Compound; Case; Functional; Remark; Result
clean (110) surface of tungsten; "tetrakis(dimethylamido)hafnium adsorbed on a full inhibitor layer of p-toluidine (bound by toluidine → C7H8N* + ½ H2; 2.0 per nm²), 1.48 nm² cell, gas at 10 Pa"; transition-state theory on rev-vdW-DF2//r2SCAN+rVV10; "not checked against measurements; with estimated vibrations"; log10 θ_mol,eq (fractional, non-reactive) at 250 °C -8.2
gas-phase protolysis MoH2Cp2 + CH3OH → MoH2(CH3O)Cp + CpH; -; PW6B95-D3(BJ)//ωB97X-D3(BJ); the same calculation in ωB97M-V missed its lab check on transition metals' reaction enthalpies; heat of reaction ΔH at 298 K 149.5 kJ/mol
Ge dangling bond with three Ge back-bonds in the near-interface region of Ge(001) covered by HfO2; 0.6 Å into the Ge from interface 2, the lower (001) face of Ge against HfO2; HSE06 hybrid DFT; "one site in one model; one charge is only metastable; this method failed its lab check on Si and SiC"; "thermodynamic transition level ε(+1/0) relative to the Ge valence band maximum -0.29 eV; depth of the (+1/0) transition level below the Ge conduction band edge 0.95 eV; ε(+1/0) − E_VBM, a-HfO2 1.51 eV; thermodynamic transition level (+1/0), energy below the conduction band minimum of amorphous HfO2 4.05 eV; thermodynamic transition level ε(0/-1) relative to the Ge valence band maximum -0.04 eV; depth of the (0/-1) transition level below the Ge conduction band edge 0.70 eV"
the gas-phase reaction SiCl3(CH2CH2CH3) + B(OH)(OSiH3)2 → SiCl2(CH2CH2CH3)(OB(OSiH3)2) + HCl; "second reactant: a molecular model of boron's hydroxyl; surface modeled: silica"; PW6B95-D3(BJ)//ωB97X-D3(BJ); "not checked against measurements; part of the path wasn't followed, so the barrier may be higher"; 298 K activation enthalpy for the singlet channel measured from the separated-reactant asymptote 89.1 kJ/mol